GGA-PBEsol gives CoPdB2 (Pmc21) (1 + 1 superlattice) a bulk modulus B_0 of 261 GPa.

r²SCAN gives ordered Sr0.5Ca0.5GeN (P4mm) (1 + 1 superlattice) a bulk modulus B_0 of 78 GPa.

SevenNet-l3i5 (machine-learned potential) predicts that CrHfCN (I-4m2) (1 + 1 superlattice) has a bulk modulus B_0 of 206 GPa.

MEAM (force field) gives Mn6CoNi (P-6m2) (1 + 1 superlattice) a bulk modulus B_0 of 150 GPa.

MACE-MPA-0 (machine-learned potential) predicts that LaCuSi (P63/mmc) has a bulk modulus B_0 of 64 GPa.

PET-OMat-S (machine-learned potential) gives Mg2Pd3Au3 (P21/m) (2 + 2 superlattice) a bulk modulus B_0 of 115 GPa.

MACE-MPA-0 (machine-learned potential) gives Sc4Ag2MgCu (C2/m) (2 + 2 superlattice) a bulk modulus B_0 of 64 GPa.

SevenNet-l3i5 (machine-learned potential) gives V2Co3Rh3 (R-3m) (1 + 1 superlattice) a bulk modulus B_0 of 223 GPa.